1. ScAgTiS4 [Imma]: r²SCAN lattice constant a 7.277 Å, lattice constant b 7.550 Å, lattice constant c 10.52 Å, density 3.780 g/cm³, mean distance to the nearest neighbour 2.466 Å, mean distance from S to its 4 nearest neighbours 2.506 Å